## reaction Ir(EtCp)(cod)* + O* → Ir(EtCp)* + cyclo[CH(O)CH2CH2CHCHCH2CH2CH]* on Ir(211) precovered with 7.7 O per nm², 1.82 nm² cell, cod: 1,5-cyclooctadiene
r2SCAN+rVV10//rev-vdW-DF2 results
remark: the same calculation in rev-vdW-DF2 missed its lab check on clean surfaces' barriers; the path may rise further; only an estimate, as no saddle converged; further bonds break past the saddle
activation barrier from the separately adsorbed reactants: 3.18 eV

## the reaction cyclo[CCH2CH2CHCHCH2CHCH]* + O* → cyclo[CCH2CH2CHCCH2CHCH]* + OH* on Rh(100)
RPBE//rev-vdW-DF2 results
activation barrier from the separately adsorbed reactants: 1.23 eV